First-principles data

When a Mg-on-Ga substitution (Mg_Ga) in wurtzite GaN (ground-state configuration in each charge state) is calculated with HSE06 (remark: not checked against measurements), the change in defect formation energy at -1.5% volumetric strain under hydrostatic deformation, charge state -1, Fermi level at the VBM is 57 meV, the change in defect formation energy at +1.5% volumetric strain under hydrostatic deformation, charge state -1, Fermi level at the VBM is -59 meV, the strain-induced shift in formation energy under -2% in-plane biaxial strain on (001), q = -1, EF = E_VBM is 63 meV, the strain-induced shift in formation energy under +2% in-plane biaxial strain on (001), q = -1, EF = E_VBM is -232 meV, the ΔE_form (-1% strain, uniaxial stress ∥ [100], q = -1, EF at VBM, most stable orientation) is -25 meV and the ΔE_form (+1% strain, uniaxial stress ∥ [100], q = -1, EF at VBM, most stable orientation) is -52 meV. We ran HSE06 on the H-F pair (Hᵢ–Fᵢ) in diamond-cubic Ge (ground-state configuration in each charge state) and found that its formation energy relative to the unstrained crystal at -1.5% hydrostatic volume strain, defect charge 0 is 136 meV, its formation energy relative to the unstrained crystal at +1.5% hydrostatic volume strain, defect charge 0 is -130 meV, its strain-induced change in formation energy of the defect in charge state 0, most favourable orientation, (001) biaxial strain of -2% is 234 meV, its strain-induced change in formation energy of the defect in charge state 0, most favourable orientation, (001) biaxial strain of +2% is -226 meV, its change in defect formation energy at -1% strain under uniaxial stress along [110] for charge state 0, most favorable orientation is 43 meV and its change in defect formation energy at +1% strain under uniaxial stress along [110] for charge state 0, most favorable orientation is -72 meV. When Tc on Si's site in diamond cubic Si in Fd-3m (in its lowest form at each charge) is calculated with HSE06, the formation energy relative to the unstrained crystal at -1.5% hydrostatic volume strain, defect charge 0 is 10 meV, the formation energy relative to the unstrained crystal at +1.5% hydrostatic volume strain, defect charge 0 is -10 meV, the strain-induced change in formation energy of the defect in charge state 0, most favourable orientation, (001) biaxial strain of -2% is -39 meV, the strain-induced change in formation energy of the defect in charge state 0, most favourable orientation, (001) biaxial strain of +2% is -50 meV, the change in defect formation energy at -1% strain under uniaxial stress along [110] for charge state 0, most favorable orientation is -7 meV and the change in defect formation energy at +1% strain under uniaxial stress along [110] for charge state 0, most favorable orientation is -10 meV. We ran HSE06 on the vacancy-Hf pair (V_Ga–Hf_In) in monoclinic InGaZnO₄ in P2/m, #10 (ordered cations, ground-state configuration in each charge state) (remark: not checked against measurements) and found that its change in defect formation energy at -1.5% volumetric strain under hydrostatic deformation, charge state -2, Fermi level at the VBM is 16 meV, its change in defect formation energy at +1.5% volumetric strain under hydrostatic deformation, charge state -2, Fermi level at the VBM is -56 meV, its strain-induced shift in formation energy under -2% in-plane biaxial strain on (001), q = -2, EF = E_VBM is 379 meV, its strain-induced shift in formation energy under +2% in-plane biaxial strain on (001), q = -2, EF = E_VBM is -508 meV, its ΔEf (q = -2, EF = E_VBM) at -1% strain under uniaxial stress along [100] is 28 meV and its ΔEf (q = -2, EF = E_VBM) at +1% strain under uniaxial stress along [100] is -36 meV. When B on Si's site next to P on Si's site in alpha-quartz SiO2 in P3221 (in its lowest form at each charge) is calculated with HSE06 (remark: the supercell may bias an open shell's anisotropy; not checked against measurements), the change in defect formation energy at -1.5% volumetric strain under hydrostatic deformation, charge state +1, Fermi level at the VBM is -88 meV, the change in defect formation energy at +1.5% volumetric strain under hydrostatic deformation, charge state +1, Fermi level at the VBM is 97 meV, the strain-induced shift in formation energy under -2% in-plane biaxial strain on (001), q = +1, EF = E_VBM is -248 meV, the strain-induced shift in formation energy under +2% in-plane biaxial strain on (001), q = +1, EF = E_VBM is 298 meV, the ΔE_form (-1% strain, uniaxial stress ∥ [100], q = +1, EF at VBM, most stable orientation) is -69 meV and the ΔE_form (+1% strain, uniaxial stress ∥ [100], q = +1, EF at VBM, most stable orientation) is 56 meV. When the H-Cu pair (Hᵢ–Cu_Ga) in cubic GaAs (ground-state configuration in each charge state) is calculated with HSE06, the formation energy relative to the unstrained crystal at -1.5% hydrostatic volume strain, defect charge 0 is 42 meV, the formation energy relative to the unstrained crystal at +1.5% hydrostatic volume strain, defect charge 0 is -42 meV, the strain-induced change in formation energy of the defect in charge state 0, most favourable orientation, (001) biaxial strain of -2% is -22 meV, the strain-induced change in formation energy of the defect in charge state 0, most favourable orientation, (001) biaxial strain of +2% is -140 meV, the change in defect formation energy at -1% strain under uniaxial stress along [110] for charge state 0, most favorable orientation is -34 meV and the change in defect formation energy at +1% strain under uniaxial stress along [110] for charge state 0, most favorable orientation is -41 meV. We ran HSE06 on a Si-on-Hf substitution (Si_Hf) in monoclinic HfO₂ in P2₁/c, #14 (ground-state configuration in each charge state) (remark: the supercell may bias an open shell's anisotropy; not checked against measurements) and found that its change in defect formation energy at -1.5% volumetric strain under hydrostatic deformation, charge state +1, Fermi level at the VBM is -86 meV, its change in defect formation energy at +1.5% volumetric strain under hydrostatic deformation, charge state +1, Fermi level at the VBM is 47 meV, its strain-induced shift in formation energy under -2% in-plane biaxial strain on (001), q = +1, EF = E_VBM is -601 meV, its strain-induced shift in formation energy under +2% in-plane biaxial strain on (001), q = +1, EF = E_VBM is 230 meV, its ΔEf (q = +1, EF = E_VBM) at -1% strain under uniaxial stress along [100] is -84 meV and its ΔEf (q = +1, EF = E_VBM) at +1% strain under uniaxial stress along [100] is 75 meV. When a Ga-on-Ti substitution (Ga_Ti) in rock-salt TiC in Fm3̄m, #225 is calculated with PBEsol (remark: not checked against measurements), the formation energy change ΔE_form for a -1.5% hydrostatic change in cell volume is 37 meV, the formation energy change ΔE_form for a +1.5% hydrostatic change in cell volume is -38 meV, the formation energy shift under -2% in-plane biaxial strain on (001) is 48 meV, the formation energy shift under +2% in-plane biaxial strain on (001) is -109 meV, the change in defect formation energy at -1% strain under uniaxial stress along [100] is 11 meV and the change in defect formation energy at +1% strain under uniaxial stress along [100] is -20 meV. We ran HSE06 on Cu at a substitutional site (Cu_C) in cubic diamond (C) (ground-state configuration in each charge state) and found that its change in defect formation energy at -1.5% volumetric strain under hydrostatic deformation, charge state -1, Fermi level at the VBM is 408 meV, its change in defect formation energy at +1.5% volumetric strain under hydrostatic deformation, charge state -1, Fermi level at the VBM is -400 meV, its change in defect formation energy at -2% biaxial strain in the (001) plane, most favorable orientation, charge state -1, Fermi level at the VBM is 600 meV, its change in defect formation energy at +2% biaxial strain in the (001) plane, most favorable orientation, charge state -1, Fermi level at the VBM is -1309 meV, its ΔE_form (-1% strain, uniaxial stress ∥ [110], q = -1, EF at VBM, most stable orientation) is 131 meV and its ΔE_form (+1% strain, uniaxial stress ∥ [110], q = -1, EF at VBM, most stable orientation) is -402 meV. We ran HSE06 on a Mg-on-Si substitution (Mg_Si) in 3C-SiC (ground-state configuration in each charge state) (remark: not checked against measurements) and found that its change in defect formation energy at -1.5% volumetric strain under hydrostatic deformation, charge state -2, Fermi level at the VBM is 178 meV, its change in defect formation energy at +1.5% volumetric strain under hydrostatic deformation, charge state -2, Fermi level at the VBM is -178 meV, its change in defect formation energy at -2% biaxial strain in the (001) plane, most favorable orientation, charge state -2, Fermi level at the VBM is 121 meV, its change in defect formation energy at +2% biaxial strain in the (001) plane, most favorable orientation, charge state -2, Fermi level at the VBM is -638 meV, its ΔE_form (-1% strain, uniaxial stress ∥ [110], q = -2, EF at VBM, most stable orientation) is -58 meV and its ΔE_form (+1% strain, uniaxial stress ∥ [110], q = -2, EF at VBM, most stable orientation) is -167 meV. We ran HSE06 on the H-vacancy pair (Hᵢ–V_B) in c-BAs (ground-state configuration in each charge state) (remark: not checked against measurements) and found that its formation energy relative to the unstrained crystal at -1.5% hydrostatic volume strain, defect charge 0 is 43 meV, its formation energy relative to the unstrained crystal at +1.5% hydrostatic volume strain, defect charge 0 is -50 meV, its strain-induced change in formation energy of the defect in charge state 0, most favourable orientation, (001) biaxial strain of -2% is 24 meV, its strain-induced change in formation energy of the defect in charge state 0, most favourable orientation, (001) biaxial strain of +2% is -148 meV, its change in defect formation energy at -1% strain under uniaxial stress along [110] for charge state 0, most favorable orientation is -12 meV and its change in defect formation energy at +1% strain under uniaxial stress along [110] for charge state 0, most favorable orientation is -56 meV. When the vacancy-Mg pair (V_O–Mg_Zr) in monoclinic ZrO₂ in P2₁/c, #14 (ground-state configuration in each charge state) is calculated with HSE06 (remark: not checked against measurements), the change in defect formation energy at -1.5% volumetric strain under hydrostatic deformation, charge state -2, Fermi level at the VBM is 1 meV, the change in defect formation energy at +1.5% volumetric strain under hydrostatic deformation, charge state -2, Fermi level at the VBM is 16 meV, the strain-induced shift in formation energy under -2% in-plane biaxial strain on (001), q = -2, EF = E_VBM is 186 meV, the strain-induced shift in formation energy under +2% in-plane biaxial strain on (001), q = -2, EF = E_VBM is -173 meV, the ΔEf (q = -2, EF = E_VBM) at -1% strain under uniaxial stress along [100] is 75 meV and the ΔEf (q = -2, EF = E_VBM) at +1% strain under uniaxial stress along [100] is -78 meV. We ran HSE06 on a C-on-N substitution (C_N) in beta-Si₃N₄ (ground-state configuration in each charge state) (remark: not checked against measurements) and found that its change in defect formation energy at -1.5% volumetric strain under hydrostatic deformation, charge state -1, Fermi level at the VBM is 88 meV, its change in defect formation energy at +1.5% volumetric strain under hydrostatic deformation, charge state -1, Fermi level at the VBM is -88 meV, its strain-induced shift in formation energy under -2% in-plane biaxial strain on (001), q = -1, EF = E_VBM is 112 meV, its strain-induced shift in formation energy under +2% in-plane biaxial strain on (001), q = -1, EF = E_VBM is -126 meV, its ΔE_form (-1% strain, uniaxial stress ∥ [100], q = -1, EF at VBM, most stable orientation) is -43 meV and its ΔE_form (+1% strain, uniaxial stress ∥ [100], q = -1, EF at VBM, most stable orientation) is -50 meV. We ran HSE06 on the H-F pair (Hᵢ–F_O) in rhombohedral perovskite LaAlO₃ (ground-state configuration in each charge state) (remark: rough, as the host's stress is far from linear; the pair may not be bound; not checked against measurements) and found that its change in defect formation energy at -1.5% volumetric strain under hydrostatic deformation, charge state +2, Fermi level at the VBM is 100 meV, its change in defect formation energy at +1.5% volumetric strain under hydrostatic deformation, charge state +2, Fermi level at the VBM is -102 meV, its strain-induced shift in formation energy under +2% in-plane biaxial strain on (001), q = +2, EF = E_VBM is -74 meV and its ΔE_form (+1% strain, uniaxial stress ∥ [100], q = +2, EF at VBM, most stable orientation) is 14 meV. We ran PBEsol on a Ru-on-Al antisite defect (Ru_Al) in B2 RuAl in Pm3̄m, #221 (remark: not checked against measurements) and found that its formation energy change ΔE_form for a -1.5% hydrostatic change in cell volume is 41 meV, its formation energy change ΔE_form for a +1.5% hydrostatic change in cell volume is -36 meV, its formation energy shift under -2% in-plane biaxial strain on (001) is 53 meV, its formation energy shift under +2% in-plane biaxial strain on (001) is -51 meV, its change in defect formation energy at -1% strain under uniaxial stress along [100] is 9 meV and its change in defect formation energy at +1% strain under uniaxial stress along [100] is -10 meV. We ran HSE06 on a phosphorus–indium divacancy (V_P–V_In) in zinc-blende InP in F4̄3m, #216 (ground-state configuration in each charge state) and found that its change in defect formation energy at -1.5% volumetric strain under hydrostatic deformation, charge state -2, Fermi level at the VBM is -217 meV, its change in defect formation energy at +1.5% volumetric strain under hydrostatic deformation, charge state -2, Fermi level at the VBM is 174 meV, its change in defect formation energy at -2% biaxial strain in the (001) plane, most favorable orientation, charge state -2, Fermi level at the VBM is -564 meV, its change in defect formation energy at +2% biaxial strain in the (001) plane, most favorable orientation, charge state -2, Fermi level at the VBM is -130 meV, its ΔE_form (-1% strain, uniaxial stress ∥ [110], q = -2, EF at VBM, most stable orientation) is -239 meV and its ΔE_form (+1% strain, uniaxial stress ∥ [110], q = -2, EF at VBM, most stable orientation) is -30 meV. We ran PBEsol on Ge on Co's site in fluorite-type CoSi2 in Fm-3m (remark: not checked against measurements) and found that its formation energy change ΔE_form for a -1.5% hydrostatic change in cell volume is 197 meV, its formation energy change ΔE_form for a +1.5% hydrostatic change in cell volume is -194 meV, its formation energy shift under -2% in-plane biaxial strain on (001) is 220 meV, its formation energy shift under +2% in-plane biaxial strain on (001) is -204 meV, its change in defect formation energy at -1% strain under uniaxial stress along [100] is 31 meV and its change in defect formation energy at +1% strain under uniaxial stress along [100] is -31 meV. We ran HSE06 on an O vacancy (V_O) in wurtzite BeO (ground-state configuration in each charge state) (remark: not checked against measurements) and found that its change in defect formation energy at -1.5% volumetric strain under hydrostatic deformation, charge state +2, Fermi level at the VBM is 116 meV, its change in defect formation energy at +1.5% volumetric strain under hydrostatic deformation, charge state +2, Fermi level at the VBM is -121 meV, its strain-induced shift in formation energy under -2% in-plane biaxial strain on (001), q = +2, EF = E_VBM is 319 meV, its strain-induced shift in formation energy under +2% in-plane biaxial strain on (001), q = +2, EF = E_VBM is -160 meV, its ΔEf (q = +2, EF = E_VBM) at -1% strain under uniaxial stress along [100] is 50 meV and its ΔEf (q = +2, EF = E_VBM) at +1% strain under uniaxial stress along [100] is -26 meV. When a Mn-on-Al substitution (Mn_Al) in L12 Al₃Sc in Pm3̄m, #221 is calculated with PBEsol (remark: not checked against measurements), the formation energy change ΔE_form for a -1.5% hydrostatic change in cell volume is -20 meV, the formation energy change ΔE_form for a +1.5% hydrostatic change in cell volume is 19 meV, the ΔEf at +2% biaxial strain in the (001) plane, lowest-energy defect orientation is 26 meV, the strain-induced shift in formation energy for the lowest-energy defect orientation, uniaxial stress along [100], -1% strain is -12 meV and the strain-induced shift in formation energy for the lowest-energy defect orientation, uniaxial stress along [100], +1% strain is 3 meV. When the H-N pair (Hᵢ–N_O) in beta-Ga₂O₃ (ground-state configuration in each charge state) is calculated with HSE06 (remark: the pair may not be bound; the supercell may bias an open shell's anisotropy; not checked against measurements), the change in defect formation energy at -1.5% volumetric strain under hydrostatic deformation, charge state +3, Fermi level at the VBM is 135 meV, the change in defect formation energy at +1.5% volumetric strain under hydrostatic deformation, charge state +3, Fermi level at the VBM is -142 meV, the strain-induced shift in formation energy under -2% in-plane biaxial strain on (001), q = +3, EF = E_VBM is 164 meV, the strain-induced shift in formation energy under +2% in-plane biaxial strain on (001), q = +3, EF = E_VBM is 141 meV, the ΔEf (q = +3, EF = E_VBM) at -1% strain under uniaxial stress along [100] is -62 meV and the ΔEf (q = +3, EF = E_VBM) at +1% strain under uniaxial stress along [100] is 69 meV. We ran PBEsol on Li on Pt's site in Pt in Fm-3m (remark: this method missed its lab check) and found that its formation energy change ΔE_form for a -1.5% hydrostatic change in cell volume is -107 meV, its formation energy change ΔE_form for a +1.5% hydrostatic change in cell volume is 93 meV, its formation energy shift under -2% in-plane biaxial strain on (111) is -102 meV, its formation energy shift under +2% in-plane biaxial strain on (111) is 111 meV, its change in defect formation energy at -1% strain under uniaxial stress along [100] is -12 meV and its change in defect formation energy at +1% strain under uniaxial stress along [100] is 11 meV. We ran RPBE on Ni on Co's site in hcp Co in P63/mmc (remark: this method missed its lab check) and found that its formation energy change ΔE_form for a -1.5% hydrostatic change in cell volume is 1 meV, its formation energy change ΔE_form for a +1.5% hydrostatic change in cell volume is -1 meV, its formation energy shift under -2% in-plane biaxial strain on (001) is 7 meV, its formation energy shift under +2% in-plane biaxial strain on (001) is -11 meV, its change in defect formation energy at -1% strain under uniaxial stress along [100] is 2 meV and its change in defect formation energy at +1% strain under uniaxial stress along [100] is -1 meV. We ran HSE06 on the H-Ti pair (Hᵢ–Ti_Hf) in monoclinic ordered Hf₀.₅Zr₀.₅O₂ in Pc, #7 (ordered alloy, lowest-energy configuration for each charge state) (remark: the supercell may bias an open shell's anisotropy; not checked against measurements) and found that its change in defect formation energy at -1.5% volumetric strain under hydrostatic deformation, charge state -2, Fermi level at the VBM is 54 meV, its change in defect formation energy at +1.5% volumetric strain under hydrostatic deformation, charge state -2, Fermi level at the VBM is -55 meV, its strain-induced shift in formation energy under -2% in-plane biaxial strain on (001), q = -2, EF = E_VBM is -54 meV, its strain-induced shift in formation energy under +2% in-plane biaxial strain on (001), q = -2, EF = E_VBM is -40 meV, its ΔEf (q = -2, EF = E_VBM) at -1% strain under uniaxial stress along [100] is -72 meV and its ΔEf (q = -2, EF = E_VBM) at +1% strain under uniaxial stress along [100] is 55 meV. When the H-Si pair (Hᵢ–Si_Al) in θ-Al₂O₃ (ground-state configuration in each charge state) is calculated with HSE06 (remark: the pair may not be bound; not checked against measurements), the change in defect formation energy at -1.5% volumetric strain under hydrostatic deformation, charge state +2, Fermi level at the VBM is 27 meV, the change in defect formation energy at +1.5% volumetric strain under hydrostatic deformation, charge state +2, Fermi level at the VBM is -31 meV, the strain-induced shift in formation energy under -2% in-plane biaxial strain on (001), q = +2, EF = E_VBM is 124 meV, the strain-induced shift in formation energy under +2% in-plane biaxial strain on (001), q = +2, EF = E_VBM is -112 meV, the ΔEf (q = +2, EF = E_VBM) at -1% strain under uniaxial stress along [100] is 35 meV and the ΔEf (q = +2, EF = E_VBM) at +1% strain under uniaxial stress along [100] is -37 meV.